Computed values

YbIn3 (space group Pm-3m) by DFT (r2SCAN) → mean Bader basin volume (Yb) 17.3 Å³, mean Bader basin volume (In) 26.8 Å³
CsLaCoCl₆ (space group C2, no. 5) by hybrid DFT (HSE06) → computed least direct gap 4.68 eV
Hf₃Pd₂Ga₄ (space group C2/m, no. 12) by DFT (r2SCAN) → permittivity at 633 nm (ε1) 1.7, permittivity at 633 nm (ε2) 17
Tl₂Mn₂Cl₇ (space group C2/m, no. 12) by r²SCAN+U+rVV10 → largest spin moment within a sphere 4.09 μB
V₆AuAl (space group Pm-3, no. 200) by DFT (r2SCAN) → electrons per atom (filled shells, V 3d) 4.0, band centre from the Fermi level (filled shells, V 3d) -1.50 eV, electrons per atom (filled shells, Au 5d) 9.4, band centre from the Fermi level (filled shells, Au 5d) -6.02 eV, electrons per atom (filled shells, Al 3p) 2.7, band centre from the Fermi level (filled shells, Al 3p) -2.78 eV
Ti4Mo3Ir (space group Pmmm) by DFT (r2SCAN) (remark: metallic, and in good metals electrons carry most of the heat) → electronic thermal conductivity by Wiedemann Franz at 300 K 26 W/(m K), bulk over shear modulus 4.35, longitudinal sound speed 5.34 km/s, transverse sound speed 2.24 km/s, mean sound speed 2.53 km/s, Debye temperature 303 K, minimum lattice thermal conductivity 0.88 W/(m K)
Rb₄LiCd₃F₁₂ (space group Im-3m, no. 229) by DFT (r2SCAN) → colour CIELAB (L*) 15, colour CIELAB (a*) 0.00, colour CIELAB (b*) 2, colour CIELAB (C*) 2
RbBiBeS₃ (space group P2₁/m, no. 11) by r²SCAN shifted to the HSE06 gap + spin-orbit coupling → refractive index at long wavelengths 2.46, electronic permittivity 6.07, refractive index at 589 nm 2.82, birefringence at long wavelengths 0.322, birefringence at 589 nm 0.595, onset of direct absorption at 1 per μm 2.26 eV
Ag₂AuZn₅ (space group I4/mmm, no. 139) by DFT (r2SCAN) → unscreened plasma energy of free electrons 8.80 eV, least unscreened plasma energy over polarisations 8.58 eV, lowest plasmon 10.67 eV, plasmonic quality −ε1/ε2 at 633 nm 0.96, sunlight absorbed by an opaque piece 21 %, daylight through a 10 nm film 23 %
NpPuO₅ (space group C2/c, no. 15) by DFT (r2SCAN) → energy above hull 63 meV/atom, cohesive energy 6.28 eV/atom, density 8.32 g/cm³, formation energy with spin-orbit coupling -3.217 eV/atom
LaScAl (space group P4/nmm, no. 129) by DFT (r2SCAN) → width of hyperbolic range 0.00 eV, mean interband ε2 from 800 to 2500 nm 38
Ag₃Au₂Ge (space group Imma, no. 74) by DFT (r2SCAN) → electrons per atom (filled shells, Ge 4p) 3.1, band centre from the Fermi level (filled shells, Ge 4p) -3.93 eV